First-principles data

crystal; space group; method; result
CeCoSi2; Cmcm; r²SCAN; "ρ 6.38 g/cm^3; E_compound − E_competing phases -20 meV per atom; cohesive energy 5.24 eV/atom; density of states at the Fermi energy 0.80 per eV per atom"
WTl2Se4; Pnma; r2SCAN+rVV10; "ρ 7.08 g/cm^3; E_compound − E_competing phases 44 meV per atom; cohesive energy 3.85 eV/atom"